{"compound": "monoclinic hafnia", "system": "sulfur–copper complex (S_O–Cu_i), charge 0, spin 1/2, on the O site with 3 Hf at a mean 2.08 Å, about C1 symmetry, nucleus: Hf with 7 O at 2.08 to 2.28 Å and 1 Cu at 2.65 Å, 2.65 Å from the atom with the most spin", "method": "HSE06", "remark": "hardly checked against measurements for such a metal; this charge is never the stable one; the orbital term is left out, and may be large; the isotropic part lacks core polarization", "isotropic ¹⁷⁷Hf hyperfine coupling a [MHz]": 31.9, "axial ¹⁷⁷Hf hyperfine coupling b (A∥ = a + 2b) [MHz]": 8.67}